First-principles data

SiO2 on Si(001) under 1.5% biaxial compression, Si atom (bonded to 4 O at 1.61 to 1.62 Å; bonded to the added O; 3.4 Å into the amorphous SiO2 from the interface) at interstitial O (charge -1; spin moment 1 μB; 4.1 Å into the amorphous SiO2 from the interface) in a stack / PBEsol ΔSCF on HSE06 geometries (remark: atoms' shifts narrowly missed their lab check; one small model of the interface; includes a wider rearrangement of the stack; atoms move off their sites; a lower structure may be missing; the frozen core made Si's shifts 12% too large in test molecules) / final-state contribution to the Si 2p core-level shift relative to the same atom without the defect -0.02 eV
m-HfO2(001)/a-SiO2 heterostructure, Si atom (bonded to 4 O at 1.62 to 1.66 Å; 2.7 Å from the defect's centre; 4.4 Å into the amorphous SiO2 from the interface) at an O vacancy (charge +2; 6.2 Å into the amorphous SiO2 from the interface) in a stack / PBEsol ΔSCF on HSE06 geometries (remark: atoms' shifts narrowly missed their lab check; one small model of the interface; includes a wider rearrangement of the stack; atoms move off their sites; the frozen core made Si's shifts 12% too large in test molecules) / screening contribution to the Si 2p binding-energy shift with respect to the average inside the a-SiO2 without the defect -0.16 eV